{"compound": "Zr3Pt4As4", "space_group": "I-42m", "method": "PET-MAD-S 1.6 (machine-learned potential)", "volume [Å³/atom]": 21.0}
{"compound": "MgCu2", "space_group": "P63/mmc", "method": "HSE06", "theoretical band gap [eV]": 0.00, "experiment": "MgCu2 (Fd-3m): band gap 0 eV (metallic, no gap)"}
{"compound": "Ti3Mo3Ge2Si", "space_group": "P31m, #157", "system": "neutral vacancy on the germanium sublattice, 27-site supercell, all Δμ = 0 relative to the elemental phases", "method": "OFR2", "remark": "doubtful: it includes the strain energy of another functional's geometry", "formation enthalpy [eV]": 3.15}
{"compound": "TaW2S3Se3", "space_group": "Cm", "system": "sheet, 3 layers", "method": "r2SCAN+D3(BJ)", "remark": "doubtful", "electron work function [eV]": 5.34}
{"compound": "Fe4PtPd2Ni3", "space_group": "P4mm, #99", "method": "GGA-PBEsol", "volume [Å³/atom]": 12.2}
{"compound": "SO3", "space_group": "P21/c, #14", "system": "selenium on the sulfur site, sublattice concentration 1/8", "method": "DD-RSH-CAM", "theoretical widest band gap in the vicinity of the Fermi level [eV]": 8.962, "theoretical energy gap between occupied and unoccupied states [eV]": 8.962}
{"compound": "BaPtGaSn2", "space_group": "I4mm", "system": "K substituting for Ba, 1 in 5", "method": "HSE06", "ΔE_sub [eV]": 2.03}
{"compound": "Mg3Sc3Pd2Au", "space_group": "P-62m", "system": "(10-10) surface, 6.2 Å film", "method": "PET-OMat-S (machine-learned potential)", "surface energy σ [J/m2]": 1.11}
{"compound": "Mg4Rh2AuCu", "space_group": "R-3m, #166", "system": "neutral vacancy on the copper sublattice, supercell of 32 atoms", "method": "HSEsol", "density of states N(E) averaged over approximately EF ± 0.4 eV [states/eV per atom]": 0.307}
{"compound": "Fe4Ni3Pt", "space_group": "I4/mmm, #139", "method": "EAM (force field)", "volume [Å³/atom]": 11.4}
{"compound": "Mo3InS3", "space_group": "P63/m", "system": "(0001) surface, 4.4 Å film", "method": "SCAN+rVV10", "electron work function [eV]": 4.61}
{"compound": "Ba2RhPdGa", "space_group": "P4/nmm, #129", "system": "rubidium on the barium site (10-fold site), 25% Rb doping", "method": "optB88-vdW", "density of states N(E) averaged over approximately EF ± 0.4 eV [states/eV per atom]": 0.453}
{"compound": "Sr5Al5Sn", "space_group": "P-6m2, #187", "method": "r²SCAN", "a-axis length [angstrom]": 5.830, "c lattice constant [angstrom]": 10.80}
{"compound": "WSnS2Se2", "space_group": "Cm", "system": "sheet, 2 layers", "method": "r2SCAN-L", "density of states N(E) averaged over approximately EF ± 0.2 eV [states/eV per atom]": 0.322}
{"compound": "In2Al2NP3", "space_group": "Pmm2, #25", "system": "arsenic on the phosphorus site (site 1 of 2), sublattice concentration 1/12", "method": "HSE06", "remark": "doubtful: it includes the strain energy of another functional's geometry", "ΔE_sub [eV]": 0.25}
{"compound": "Pt6ZnSb", "space_group": "P4/mmm, #123", "system": "palladium on the platinum site (next to 8 Pt, 2 Sb and 2 Zn), sublattice concentration 1/24", "method": "GGA-PBEsol", "density of states N(E) averaged over approximately EF ± 0.4 eV [states/eV per atom]": 0.495}
{"compound": "Sc6NiZn5", "space_group": "Cmmm", "system": "neutral Zn-on-Sc antisite (next to 1 Ni, 6 Sc and 7 Zn), 36-atom cell", "method": "vdW-DF", "density of states N(E) averaged over approximately EF ± 0.4 eV [states/eV per atom]": 0.778}
{"compound": "ZrSnSe4", "space_group": "P2/c, #13", "system": "2D sheet, 2-layer", "method": "rev-vdW-DF2", "electron affinity [eV]": 5.78}
{"compound": "Ca2VIr3", "space_group": "P63/mmc", "system": "(10-10) surface, 14.2 Å film", "method": "r²SCAN", "density of states N(E) averaged over approximately EF ± 0.2 eV [states/eV per atom]": 0.666}
{"compound": "ordered La2Br2.5Cl0.5", "space_group": "C2/m, #12", "system": "neutral vacancy on the bromine sublattice (site 2 of 3), supercell of 30 atoms", "method": "r²SCAN", "average outward movement of the atoms coordinating the defect site [angstrom]": -0.041, "maximum displacement of a host atom from its unrelaxed position [angstrom]": 0.135}
{"compound": "PdSe2", "space_group": "Pa-3", "system": "Ta substituting for Pd, 1 in 8", "method": "WC", "remark": "doubtful: it includes the strain energy of another functional's geometry", "ΔE_sub [eV]": -0.48}
{"compound": "Sr3Al2SnGe", "space_group": "Imm2, #44", "system": "neutral germanium on the aluminum site (next to 1 Al and 2 Ge), 35-site supercell, all Δμ = 0 relative to the elemental phases", "method": "r²SCAN", "formation enthalpy [eV]": -0.17}
{"compound": "Cs3Rb2CuSb2", "space_group": "R-3m", "method": "HSE06", "theoretical band gap [eV]": 1.52}
{"compound": "YZr2N3", "space_group": "I4/mmm, #139", "system": "oxygen on the nitrogen site (next to 1 Y and 5 Zr), sublattice concentration 1/15", "method": "r2SCAN+rVV10", "remark": "doubtful", "ΔE_sub [eV]": -1.69}
{"compound": "NbRh", "space_group": "P4/mmm, #123", "system": "rhenium on the niobium site, sublattice concentration 1/16", "method": "HSE12", "density of states N(E) averaged over approximately EF ± 0.4 eV [states/eV per atom]": 0.517}
{"compound": "Sc4TiIr5 (101) surface", "space_group": "P4/mmm, #123", "system": "d_slab = 12.2 Å", "method": "r2SCAN+D3(BJ)", "density of states N(E) averaged over approximately EF ± 0.2 eV [states/eV per atom]": 0.515}
{"compound": "W2MoGe2Si4", "space_group": "Fmm2, #42", "method": "r²SCAN", "density of states N(E) averaged over approximately EF ± 0.4 eV [states/eV per atom]": 0.133}
{"compound": "Ru8SeCl19Br4", "space_group": "Amm2", "method": "rVV10", "density of states N(E) averaged over approximately EF ± 0.4 eV [states/eV per atom]": 0.744}
{"compound": "BaZrO3", "space_group": "I4/mcm", "system": "Ta substituting for Zr, 1 in 8", "method": "MS-PBEl", "remark": "doubtful", "net magnetic moment of the simulation cell (spin only) [μ_B]": 0.257, "highest spin magnetic moment among all atomic sites [μ_B]": 0.062}
{"compound": "LuPb2 (101) surface", "space_group": "I4/mmm, #139", "system": "d_slab = 14.5 Å", "method": "MS-B86bl", "electron work function [eV]": 3.75}
{"compound": "Ni7Si3", "space_group": "C2/m, #12", "method": "r²SCAN", "density of states N(E) averaged over approximately EF ± 0.2 eV [states/eV per atom]": 0.513}
{"compound": "ordered GeS0.5Te0.5", "space_group": "R3m, #160", "system": "neutral germanium self-interstitial, 28-site supercell, all Δμ = 0 relative to the elemental phases", "method": "PET-OMAD-S (machine-learned potential)", "formation enthalpy [eV]": 1.39}